With r2SCAN molecular dynamics, we obtain for the recoil ejection of H from the surface of initially clean Ru(0001) with 5.3 H atoms added per nm² (kick along the outward normal to the H atom, which has 3 H-Ru bonds to the surface and is outermost, 0.76 nm² cell at 0 K) (remark: not checked against measurements) an estimated outward kinetic energy of the ejected H atom after a recoil of 3.034 eV of 0.08 eV and an estimated outward kinetic energy of the ejected H atom after a recoil of 4.419 eV of 1.47 eV.